First-principles data

compound & symmetry & system & theory & remark & result \\
\hline
Pb$_{3}$ZnSTe$_{2}$Se & Pm & uniaxial strain ε = +1.2% along [001] & TASK & - & calculated smallest direct gap 1.773 eV \\
RbLiHgTe$_{2}$ & Cmme & - & DFT-PBEsol & - & bulk modulus 16 GPa \\
Cs$_{5}$AgCl$_{4}$ & I4/mmm & - & r²SCAN+SOC & - & volume 44.8 Å³ per atom \\
Zr$_{2}$Si & I4/mcm & - & PET-MAD-S 1.6 (machine-learned potential) & - & highest zone-centre vibration of the computed cell 316.8 cm⁻¹ \\
In3Ga2N5 & R3m & - & DFT-PBEsol & - & volume 13.8 Å³ per atom \\
BaInZnGa$_{2}$ & F222 & - & WC & - & density of states within about 0.4 eV of the Fermi level 0.328 states/eV per atom \\
Mn$_{3}$CdTe$_{4}$ & P-43m & - & PET-OMat-S (machine-learned potential) & not the ground state & transverse speed of sound in a polycrystal 1.582 km/s; elastic Debye temperature 164.7 K \\
Ba2TiSnO6 & Fm-3m & - & DFT-PBEsol & - & energy of formation -2.77 eV per atom \\